Calculated properties

When La on Hf's site next to Y on Hf's site in HfO2 (Pca21) (charge -1, spin 1/2, about C1 symmetry, nucleus: Y with 7 O at 2.14 to 2.40 Å, part of the defect, 2.23 Å from the atom with the most spin) is calculated with DD-PBE0 on HSE06 geometries (remark: this charge is never the stable one; the electron may be partly the host's own), the atomic spin population (Voronoi partitioning) is -0.006 electrons.